Simulation summary

Formula & Space group & Case & Method & γ_surf [J m-2] \\
\hline
BaAu5 & P6/mmm & (0001) surface, ending in half a plane of Au over BaAu2 & r²SCAN & 0.92 \\